First-principles data

We ran r2SCAN meta-GGA on the neutral point defect N$_\text{i}$ in Al$_3$Cu$_2$Rh (#164) (36-atom host supercell) and found that its density of states within about 0.4 eV of the Fermi level is 0.257 states/eV per atom.

We ran r2SCAN+rVV10 on the point defect P$_\text{S}$ (site 1 of 3) in SnHfS$_3$Te (#156) (substitution level 1/12) and found that its density of states within about 0.4 eV of the Fermi level is 0.256 states/eV per atom.

When the neutral point defect C$_\text{i}$ in Zn$_4$Ag$_8$La (#12) (26-atom host supercell) is calculated with r2SCAN meta-GGA, the density of states within about 0.4 eV of the Fermi level is 0.342 states/eV per atom.

When a neutral S vacancy in FeCo2S4 (I41/amd) (28-atom cell) is calculated with r2SCAN meta-GGA, the density of states within about 0.4 eV of the Fermi level is 0.495 states/eV per atom, the spin polarisation near the Fermi level is -38.63 %, the net spin moment of the cell is 14.98 μB and the largest spin moment on one atom is 3.240 μB.

We ran GGA-PBEsol on the neutral point defect v$_\text{Se}$ (5-fold site) in YCa$_6$Se$_8$ (#225) (30-atom host supercell) and found that its density of states within about 0.4 eV of the Fermi level is 0.001 states/eV per atom.

We ran rVV10 on the neutral point defect S_W (3-fold site) in V2W2S5Te3 (Pm, #6) (24-atom supercell) and found that its density of states within about 0.4 eV of the Fermi level is 0.444 states/eV per atom.

We ran GGA-PBEsol on Au$_3$Rh$_2$Y$_3$ (#189) and found that its density of states within about 0.4 eV of the Fermi level is 0.483 states/eV per atom.

We ran optPBE-vdW on InZr$_6$Sb (#200) and found that its density of states within about 0.4 eV of the Fermi level is 1.276 states/eV per atom.

When Mg substituting for Ni in Ni2InO4 (I41/amd) (1 in 8) is calculated with r2SCAN meta-GGA, the density of states within about 0.4 eV of the Fermi level is 0.277 states/eV per atom, the spin polarisation near the Fermi level is 94.52 %, the net spin moment of the cell is 10 μB and the largest spin moment on one atom is 1.558 μB.

We ran GGA-PBEsol on Cu$_3$AsS$_4$ (#121) and found that its density of states within about 0.4 eV of the Fermi level is 0.261 states/eV per atom.

We ran r2SCAN+rVV10 on the point defect Ni$_\text{Pt}$ in PtRh$_7$ (#225) (substitution level 1/4) and found that its density of states within about 0.4 eV of the Fermi level is 1.359 states/eV per atom.

When the neutral point defect v$_\text{Mo}$ in Mo$_3$Hf$_2$Si (#194) (36-atom host supercell) is calculated with r2SCAN+D3(BJ), the density of states within about 0.4 eV of the Fermi level is 0.704 states/eV per atom.

When the point defect Hf$_\text{In}$ in rock-salt indium phosphide (dopant: Hf, 25%) is calculated with HSE06 hybrid DFT, the density of states within about 0.4 eV of the Fermi level is 0.160 states/eV per atom.

We ran GGA-PBEsol on Zr5CoSb3 (P63/mcm) and found that its density of states within about 0.4 eV of the Fermi level is 0.710 states/eV per atom.

When MgPdGa (I4mm) is calculated with r2SCAN meta-GGA, the density of states within about 0.4 eV of the Fermi level is 0.271 states/eV per atom.

We ran r2SCAN meta-GGA on the point defect Mg$_\text{Pd}$ in NiPdGe (#129) (substitution level 1/8) and found that its density of states within about 0.4 eV of the Fermi level is 0.371 states/eV per atom.

When the point defect Co$_\text{Pt}$ (next to 3 Al and 6 Hf) in AlPtHf (#189) (substitution level 1/9) is calculated with DFT-LDA, the density of states within about 0.4 eV of the Fermi level is 0.377 states/eV per atom.

We ran r2SCAN meta-GGA on NiMn$_2$Sr$_3$O$_9$ (#164) (remark: doubtful) and found that its density of states within about 0.4 eV of the Fermi level is 0.547 states/eV per atom.

We ran r2SCAN meta-GGA on the neutral point defect v$_\text{Ca}$ in SnAl$_5$Ca$_2$Sr$_3$ (#187) (33-atom host supercell) and found that its density of states within about 0.4 eV of the Fermi level is 0.444 states/eV per atom.

We ran mBEEF on the neutral point defect Sn$_\text{S}$ in Sn$_2$CuSeS$_3$ (#166) (28-atom host supercell) and found that its density of states within about 0.4 eV of the Fermi level is 0.266 states/eV per atom.

We ran r2SCAN meta-GGA on Ca4In2Ga2PN3 (I4mm) (remark: doubtful) and found that its density of states within about 0.4 eV of the Fermi level is 0.157 states/eV per atom.

We ran r2SCAN meta-GGA on the point defect Sb$_\text{Ti}$ in δ′-dititanium nitride (#141) (substitution level 1/20) and found that its density of states within about 0.4 eV of the Fermi level is 0.528 states/eV per atom.

When In$_3$Au$_3$S$_3$TeSe$_2$ (#8) is calculated with GGA-PBEsol, the density of states within about 0.4 eV of the Fermi level is 0.270 states/eV per atom, the highest zone-centre vibration of the computed cell is 226.5 cm⁻¹ and the energy of mixing from AuInSTe and AuInSSe in the R3m structure is 2.737 meV/atom.

We ran DFT-LDA on the point defect Ta$_\text{Nb}$ in NbTi$_2$B$_4$ (#71) (substitution level 1/5) and found that its density of states within about 0.4 eV of the Fermi level is 0.327 states/eV per atom.

When the neutral point defect Sn$_\text{i}$ in SnAg$_7$Au$_3$ (#156) (33-atom host supercell) is calculated with optB88-vdW, the density of states within about 0.4 eV of the Fermi level is 0.291 states/eV per atom.

We ran r2SCAN meta-GGA on Zn$_8$Ag$_3$La$_3$ (#12) and found that its density of states within about 0.4 eV of the Fermi level is 0.536 states/eV per atom.

We ran r2SCAN+D3(BJ) on SnTi$_2$S$_4$Te$_2$ (#8) and found that its density of states within about 0.4 eV of the Fermi level is 0.264 states/eV per atom, its shear modulus (Hill average) is 18.85 GPa, its Young's modulus (Hill average) is 46.05 GPa, its highest zone-centre vibration of the computed cell is 350.3 cm⁻¹, its energy of mixing from Ti3S4Te2 and Sn3S4Te2 in the C2/m structure is 47.23 meV/atom and its Poisson's ratio (Hill average) is 0.222.

We ran SCAN+rVV10 on the point defect Pd$_\text{Ni}$ in Cu$_3$Ni$_2$Ba (#63) (substitution level 1/8) and found that its density of states within about 0.4 eV of the Fermi level is 0.679 states/eV per atom.

When Ca2IrRhSi2 (P21/m) is calculated with TM, the density of states within about 0.4 eV of the Fermi level is 0.485 states/eV per atom.

When Ga$_5$InN$_5$Sb (#156) is calculated with GGA-PBEsol, the density of states within about 0.4 eV of the Fermi level is 0.110 states/eV per atom.

When WZrSi (#62) is calculated with HSE06 hybrid DFT, the density of states within about 0.4 eV of the Fermi level is 0.313 states/eV per atom.

When the point defect Mg$_\text{Zn}$ in Al$_2$ZnCu$_2$ (#13) (substitution level 1/6) is calculated with HSE06 hybrid DFT, the density of states within about 0.4 eV of the Fermi level is 0.197 states/eV per atom.